Computed values

LAK ΔSCF on r2SCAN geometries predicts that an In atom (neighbours O at 2.05, 2.09, 2.13 and 2.26 Å; nearest metal Ga at 3.19 Å; 2.76 Å from the defect) at an O vacancy (charge +2; the missing O was bonded to 1 In and 2 Ga; nearest metals Ga at 2.4 Å, Zn at 2.7 Å, Ga at 2.7 Å, In at 2.8 Å and Zn at 2.8 Å) in a-InGaZnO4 model prepared by cooling at 3 K/ps (remark: not checked against measurements; a learned potential made the glass; without the cell's charged background, about 0.2 eV higher per unit of positive charge) has an In 3d XPS binding energy shift vs. the mean over In atoms in the defect-free film of 0.96 eV.

HSE06 ΔSCF on r2SCAN geometries predicts that an In atom (with a share of the trapped electrons; neighbours O at 2.10, 2.19, 2.22 and 2.34 Å; nearest metal In at 2.81 Å; 3.29 Å from the defect) at interstitial H (charge -1; as a hydroxyl; nearest metals In at 2.6 Å, In at 2.7 Å, In at 3.0 Å, In at 3.0 Å and In at 3.1 Å) in amorphous In-Ga-Zn oxide (In:Ga:Zn = 3:1:2) (remark: not checked against measurements; a learned potential made the glass; the structure isn't a minimum in HSE06; it may ionize in a larger cell; metals trap two of the electrons, and in HSE06 such forms are almost never as stable as charge +1; includes a lasting rearrangement of the glass; without the cell's charged background, about 0.2 eV higher per unit of positive charge) has an In 3d XPS binding energy shift vs. the mean over In atoms in the defect-free film of -0.83 eV.

HSE06 ΔSCF on r2SCAN geometries predicts that an In atom (neighbours O at 2.15, 2.15, 2.22, 2.33 and 2.44 Å; H at 1.91 Å; nearest metal Zn at 3.16 Å; 1.91 Å from the defect) at interstitial H (charge -1; as H on metal; nearest metals In at 1.9 Å, In at 2.1 Å, In at 3.6 Å, In at 3.7 Å and In at 3.8 Å) in amorphous indium-zinc oxide (2:1 In:Zn) (remark: not checked against measurements; a learned potential made the glass; usually not the lowest form at this charge; without the cell's charged background, about 0.2 eV higher per unit of positive charge) has an In 3d XPS binding energy shift vs. the mean over In atoms in the defect-free film of 0.03 eV.

LAK ΔSCF on r2SCAN geometries gives an In atom (neighbours O at 2.09, 2.15, 2.21, 2.30 and 2.49 Å; H at 1.75 Å; nearest metal In at 3.12 Å; 1.75 Å from the defect) at interstitial H (charge -1; as H on metal; nearest metals In at 1.8 Å, In at 2.3 Å, In at 2.5 Å, In at 2.5 Å and In at 3.2 Å) in amorphous In2O3 (remark: not checked against measurements; a learned potential made the glass; usually not the lowest form at this charge; without the cell's charged background, about 0.2 eV higher per unit of positive charge) an In 3d XPS binding energy shift vs. the mean over In atoms in the defect-free film of -0.27 eV.